r²SCAN gives Zr solute at the Σ13 (314̄0)/[0001] symmetrical tilt grain boundary of hcp Ru (solute on the Ru site 0.9 Å away from the interface plane, boundary area of 0.83 nm² per solute atom) (remark: this method missed its lab check) an energy change on moving the solute from a substitutional site in bulk Ru to the segregation site of -1.07 eV.

r²SCAN gives a Ga atom (bonded to 4 O; 1.98 Å from the defect) at an O vacancy (charge +2; the missing O was bonded to 3 Ga; nearest metals Ga at 2.0 Å, Ga at 2.2 Å, Ga at 2.3 Å, Ga at 3.2 Å and In at 3.5 Å) in amorphous In-Ga oxide (In:Ga = 1:1) (remark: not checked against measurements; a learned potential made the glass; without the cell's charged background, about 0.2 eV higher per unit of positive charge; with the core hole its sign may differ) an initial-state ΔBE(Ga 1s) vs. the Ga mean in the defect-free film of 0.30 eV and an initial-state ΔBE(Ga 1s) vs. the same atom without the defect of 0.39 eV.

HSE06 on r2SCAN geometries predicts that an O atom (bonded to 1 Ga and 3 Zn; 2.02 Å from the defect) at an O vacancy (charge +2; the missing O was bonded to 2 In and 2 Zn; nearest metals Zn at 1.8 Å, Zn at 2.0 Å, In at 2.4 Å, In at 2.4 Å and Ga at 3.1 Å) in amorphous In-Ga-Zn-O (In:Ga:Zn = 5:1:3) (remark: such values missed their lab check; a learned potential made the glass; includes a lasting rearrangement of the glass) has a NQCC C_Q for ¹⁷O of -2.86 MHz.

r²SCAN predicts that an aluminum-on-nitrogen antisite defect (AlN) in w-aluminum nitride (net magnetization 1 μB (q = -1), 0 μB (q = -2)) has a configuration coordinate displacement ΔQ for the -1/-2 transition of 1.45 amu^½ Å and a max. atomic displacement, -1/-2 of 0.14 Å.

rev-vdW-DF2 predicts that SiH₂Cl adsorbed on a silicon-terminated NiSi₂(111) slab precovered with 9.5 chlorine atoms per nm² (lateral cell area: 1.15 nm²) (remark: the surface itself rearranges; the layer rearranges into a higher form than its reference, and a lower one may exist) has a shortest bond from adsorbate Si to surface Si of 2.44 Å, a Si–H bond length in the adsorbate of 1.48 Å and a Si–Cl bond length in the adsorbate of 2.07 Å.

harmonic transition-state theory on RPBE//rev-vdW-DF2 predicts that the reaction AlH3(N(CH3)3)* → AlH3* + N(CH3)3* on Al-terminated γ-TiAl(110) precovered with 7.3 Br per nm² (lateral cell area: 1.37 nm²) (remark: the surface itself rearranges; the layer rearranges into a lower form than its reference; an adsorbed state may be short-lived; it may split as it lands; the layer has a lower arrangement that the search missed; the barrier may be too high, as the path starts above the reactants' lowest state; the saddle has no imaginary mode on a rigid slab; counts from the reactant's rearranged layer; the top may be too high, as its layer is in a higher form than the reactant's; may include a further rebuilding of the surface; may be too fast, as any rise to the separated fragments isn't counted) has a log10(kf/s⁻¹) at 200 °C of 2.5, a log10(kf/s⁻¹) at 300 °C of 4.4 and a log10(kf/s⁻¹) at 400 °C of 5.7.

RPBE//r2SCAN+rVV10 predicts that the etch step *Cu + *OH + HBr(g) → *Cu-Br + H2O(g) (HBr turning OH into H2O; once the site has reacted with 1 HBr) on Cu₂O(111) (clean surface) (1.24 nm² slab model) (remark: not checked against measurements; the surface is metastable, as it has a lower form) has an energy change on adsorption of the intact reactant (negative if bound) of -0.27 eV, a net energy change from isolated reactants to isolated products of -1.27 eV, an energy of the adsorbed products relative to the separated reactants of -1.45 eV and a desorption energy of the gas-phase product of 0.17 eV.

r2SCAN + T-matrix and Boltzmann transport gives the boron interstitial (Bᵢ) in zinc-blende gallium(III) arsenide ([defect] = 1×10²⁰ cm⁻³, q = -1, ignoring scattering from mobile carriers) (remark: this method missed its lab check on dopants that give free carriers; the defect's scattering is probably a little low) a mean inverse phonon lifetime at 0.5 THz from defect-induced force-constant changes alone of 0.27 ns⁻¹, a mean inverse phonon lifetime at 1 THz from defect-induced force-constant changes alone of 7.5 ns⁻¹, a mean inverse phonon lifetime at 1.5 THz from defect-induced force-constant changes alone of 82 ns⁻¹, a mean inverse phonon lifetime at 2 THz from defect-induced force-constant changes alone of 110 ns⁻¹, a mean inverse phonon lifetime at 3 THz from defect-induced force-constant changes alone of 120 ns⁻¹ and a mean inverse phonon lifetime at 4 THz from defect-induced force-constant changes alone of 88 ns⁻¹.

HSE06 on r2SCAN geometries predicts that an O atom (bonded to 2 In and 1 Ga; 2.74 Å from the defect) at an O vacancy holding two H (charge 0; as two H on metals; the missing O was bonded to 1 In and 2 Ga; nearest metals Ga at 1.9 Å, Ga at 2.0 Å, In at 2.5 Å, In at 3.1 Å and In at 3.3 Å) in non-crystalline In-Ga oxide of metal composition In:Ga = 2:1 (remark: such values missed their lab check; a learned potential made the glass) has a NQCC C_Q for ¹⁷O of 5.59 MHz.

binary-encounter-Bethe (BEB) theory on G0W0 levels//ωB97X-D3(BJ) gives gaseous GaH2(NH2) (name: amidodihydridogallium) (remark: not checked against measurements) an electron collisional ionisation rate coefficient in a Maxwellian plasma with kT_e = 2 eV of 1.9e-16 m³/s, an electron collisional ionisation rate coefficient in a Maxwellian plasma with kT_e = 3 eV of 1.5e-15 m³/s, an electron collisional ionisation rate coefficient in a Maxwellian plasma with kT_e = 5 eV of 9.7e-15 m³/s and an electron collisional ionisation rate coefficient in a Maxwellian plasma with kT_e = 10 eV of 4.8e-14 m³/s.

optB88-vdW//rev-vdW-DF2 predicts that H adatom on Si-precovered (15.8 per nm²), Si-terminated PtSi(011) (axes b < a < c) (lateral cell area: 1.58 nm²) (remark: the same calculation in rev-vdW-DF2 missed its lab check on clean surfaces; the surface itself rearranges; the layer rearranges into a lower form than its reference; an adsorbed state may be short-lived; the search may have missed a lower arrangement of the layer) has a ΔEf (vs. H₂(g)) of -0.77 eV and a change in adsorbate binding energy from the clean surface (positive = weakened, negative = strengthened) of -0.14 eV.

PBEsol predicts that an α-In2Se3-type monolayer of In2S2Se (S-In-S-In-Se from the bottom) (the polar form is the one with its fourfold metal below, in a form with sixfold metals and the middle anion centred (AbCaB), on the polar form's lattice) (remark: not checked against measurements) has an energy relative to the polar form of 86.33 meV per 5-atom cell.